| formula | symmetry | functional | bulk modulus B0 [GPa] |
|---|---|---|---|
| triclinic CuTa2O6 | P-1, triclinic | PET-OMat-S (machine-learned potential) | 104 |